PBEsol+DMFT predicts that Ba1 Ni2 S6 Sr1 (P-3m1) (superlattice period 2 + 2) has a highest long-lived on-site d-electron moment in the paramagnetic (PM) phase of 0.039 Bohr magnetons and a largest instantaneous d-shell magnetic moment of 1.102 Bohr magnetons.